| Crystal | Symmetry | System | Theory | Remark | Surface energy [J/m2] |
|---|---|---|---|---|---|
| tetragonal Rh2BaB2(101) surface | I4/mmm | 11.0 Å film | r²SCAN | - | 1.49 |
| ScNi2Sb | P63/mmc | (10-10) surface, 10.9 Å film | r²SCAN | - | 1.86 |
| cubic Rh3Sc(111) surface | Pm-3m | 6.7 Å film | GGA-PBEsol | - | 2.16 |
| hexagonal SnPdZr(11-20) surface | P6_3/mmc | 9.3 Å film | vdW-DF | doubtful: it includes the strain energy of another functional's geometry | 1.16 |
| cubic GaZnRhIr(110) surface | F-43m | 6.3 Å film | SevenNet-l3i5 (machine-learned potential) | - | 1.64 |
| orthorhombic Pt2FeZr5(010) surface | Pbam | 10.3 Å film | GGA-PBEsol | - | 1.81 |
| hexagonal Co3Ta2Si(10-10) surface | P6_3/mmc | 4.2 Å film | HISS | doubtful: it includes the strain energy of another functional's geometry | 3.34 |
| rhombohedral Ru7Nb6(10-11) surface | R-3m | 13.1 Å film | SevenNet-l3i5 (machine-learned potential) | - | 2.16 |